First-principles data

RPBE on r2SCAN geometries run on NbC (Fm-3m, No. 225), Pd interstitial defect (Pd_i) (remark: not checked against measurements; the ideal crystal is unstable in this method; it pushes an atom of C off its site) finished: Pd defect formation energy (reference: elemental bulk Pd) = 6.78 eV
DD-r2SCAN run on quartz (SiO2) (P3221, No. 154), S–C defect pair (S_O–C_O), most favourable atomic arrangement for each defect charge (remark: the supercell may bias an open shell's anisotropy; not checked against measurements) finished: change in formation energy per unit tensile biaxial strain in the (001) plane for charge state +1 with the Fermi level at the valence band maximum = 19 meV/%, rate of change of the formation energy with uniaxial-stress tensile strain along [100], q = +1, Fermi energy at the valence band edge, lowest value over orientations = -42 meV/%, maximum strain derivative of the defect formation energy over orientations, uniaxial tension along [100], charge state +1, Fermi level at the VBM = 38 meV/%
TASK run on O vacancy with added F near the interface of SiO2 on the polar faces of 4H-SiC, d = 3.1 Å into a-SiO2 from interface 1, 4H-SiC(0001) Si face / a-SiO2 (remark: one site in one model; shallow levels aren't counted) finished: stable charge state q at EF = EV (4H-SiC) = 1 e, most stable charge state when EF lies at the CBM of 4H-SiC = -1 e
LC-ωPBE-D3(BJ)/SMD//B3LYP-D4 run on aqueous-phase scission of the silicon–nitrogen bond in Si(OH)3-N(CH3)SiH3 (a molecular model for SiCN) by HF, 3 added explicit waters, c(etchant) = 1 mol/L, along the associative path (remark: this method missed its lab check; ωB97M-V's Si-N barriers are far below those from measured etch rates) finished: effective activation Gibbs energy at 25 °C (maximum rise above the lowest preceding minimum, reactants included) = 40.3 kJ/mol, base-10 logarithm of the per-bond Eyring rate in s⁻¹ at 25 °C and an etchant concentration of 1 mol L⁻¹ = 5.7
r2SCAN ΔSCF run on non-crystalline In-Zn oxide of metal composition In:Zn = 1:2, O atom (of a hydroxyl; neighbours Zn at 1.93 Å (which has 4 O), In at 2.27 Å (7 O), Zn at 2.36 Å (5 O); H at 0.986 Å; 0.99 Å from the defect) at interstitial H (charge -1; as a hydroxyl; nearest metals Zn at 2.2 Å, Zn at 2.4 Å, Zn at 2.5 Å, In at 2.7 Å and In at 2.7 Å) (remark: a learned potential made the glass; metals trap two of the electrons, and in HSE06 such forms are almost never as stable as charge +1; includes a lasting rearrangement of the glass; without the cell's charged background, about 0.2 eV higher per unit of positive charge) finished: O 1s XPS binding energy shift vs. the mean over O atoms in the defect-free film = 0.70 eV
RPBE//rev-vdW-DF2 run on the reaction Si3H8* → SiH3SiH2SiH2* + H* on Si-terminated tetragonal MoSi2(112) precovered with 9.7 CO per nm², 1.24 nm² cell (remark: the layer has a lower arrangement that the search missed; the surface itself rearranges; counts from the reactant's rearranged layer; the top may be too high, as its layer is in a higher form than the reactant's; may include a further rebuilding of the surface; it binds differently on the clean surface; the top lies below the separated reactants or products) finished: change in apparent activation energy relative to the clean surface, both measured from the gas phase = 1.32 eV
DD-r2SCAN run on wurtzite AlN (P63mc), interstitial Al, net spin 0 μB at charge +3 and 1 μB at charge +2, in a metastable form at charge +2 (remark: one charge is never the lowest (negative U); from an extrapolated curve; such values missed their lab check) finished: ΔE_rel at q = +2, initial geometry q = +3 = 1.66 eV
rev-vdW-DF2 run on pristine (110) face of RuAl, ordered monolayer of the alkyne C6H10 (R-C≡CH → RCC* + ½ H2, R = butyl) (remark: this kind of calculation missed its lab check; r2SCAN+rVV10's magnetism here may be an artefact) finished: energetically most favorable coverage on a per-molecule basis (out of 3.19, 3.99 and 5.32) = 3.99 molecules/nm²
hybrid DFT (HSE06) run on GaN, P–Li defect pair (P_N–Li_Ga), charge -1, spin 1/2, about C3v symmetry, nucleus: N with 3 Ga at 1.89 to 1.90 Å and 1 Li at 1.96 Å, 3.1 Å from the atom with the most spin, mean of 3 alike finished: ¹⁴N Fermi contact hyperfine constant = 12.1 MHz, ¹⁴N dipolar HFCC A_dip (A∥ = A_iso + 2A_dip) = 4.34 MHz, CQ(¹⁴N) = -1.83 MHz, η = 0.23, atomic spin population (Voronoi partitioning) = 0.084 electrons, atomic s spin population ρs (PAW sphere) = 0.005 electrons
LAK with a full core hole on r2SCAN geometries run on amorphous In-Ga-Zn-O (In:Ga:Zn = 2:3:1), O atom (of a hydroxyl; neighbours In at 2.15 Å (which has 6 O), In at 2.24 Å (6 O), In at 2.39 Å (5 O); H at 0.981 Å; 0.98 Å from the defect) at interstitial H (charge +1; as a hydroxyl; nearest metals Ga at 2.6 Å, In at 2.6 Å, Ga at 2.7 Å, In at 2.8 Å and In at 3.0 Å), broadened by 1 eV, energy scale aligned to the experimental peak of ZnO (remark: such values missed their lab check; a learned potential made the glass) finished: E_onset (O K-edge, σ = 0.25 Mb) = 533.49 eV, centre of gravity of the oxygen K-edge X-ray absorption spectrum over 528–548 eV = 539.31 eV, 1st peak energy in O K-XANES (of 2 peaks) = 538.2 eV, E_peak (O K-edge XAS, 2nd of 2 peaks) = 543.9 eV
DFT (r2SCAN) run on monoclinic HfO2 (P21/c), Al on Hf's site next to Al on Hf's site, in its lowest form at each charge (remark: not checked against measurements) finished: lowest principal value of the force dipole tensor at defect charge q = -2, Fermi level at the top of the valence band (positive when it dilates the crystal) = -21.7 eV, P2 (principal elastic dipole components ordered P1 ≤ P2 ≤ P3, positive = expansive), q = -2, EF = E_VBM = -4.4 eV, maximum eigenvalue of the elastic dipole tensor Pij for q = -2 and EF = E_VBM (positive = expansive) = -1.5 eV
DD-RSH-CAM run on InAlP2 (P-4m2), Bi on In's site finished: emission linewidth at 300 K for electron capture by the +1 charge state = 0.25 eV
RPBE run on Pt, Ge–vacancy pair (Va_Pt–Ge_Pt), most stable configuration on the diffusion path (remark: the same calculation in PBEsol missed its lab check) finished: P_min, lowest principal value of the elastic dipole tensor Pij (P > 0 for expansion) = -11.3 eV, middle principal value of the elastic dipole tensor Pij (positive = expands the crystal) = -10.7 eV, largest principal value of the elastic dipole tensor (positive for lattice expansion) = -9.1 eV
ωB97M-V//r2SCAN+rVV10 run on α-AlF3(01-12) plus one AlF3 unit, reaction Al(CF3COO)3* → Al(CF3COO)3(g) at the added Al atom (originally bonded to 5 F), surface area of 1.92 nm² per cell (remark: not checked against measurements; a state may be metastable) finished: etch product desorption energy = 4.37 eV
r2SCAN+rVV10 run on Al-doped monoclinic ZrO2 (P21/c) with Al on 12.5% of cation sites and charge-compensating vacancies on 3.12% of O sites, coherent with the (001) plane of the polar phase at -2% biaxial strain, in its own most stable orientation, one SQS supercell (Zr28Al4O62) finished: cell volume normalised by the number of cation sites = 33.26 Å^3, average biaxial film stress σf (compressive negative) = -5.2 GPa
PBEsol ΔSCF on r2SCAN geometries run on amorphous HfO2 between TaN(001) electrodes with 4.8 more O per nm², O atom (bonded to 1 Si at 1.64 Å and 2 Hf at 2.08 to 2.20 Å; bonded to the added Si; 4.3 Å into the amorphous HfO2 from the electrode's outer plane) at Si on Hf's site (3.0 Å into the amorphous HfO2 from the electrode's outer plane) in a stack (remark: atoms' shifts narrowly missed their lab check; one small model of the interface; the stack has a lower, rebuilt form; includes a wider rearrangement of the stack; the oxide's binding energies are probably too high) finished: O 1s BE (vs. EF, calibrated to one measured line) = 531.86 eV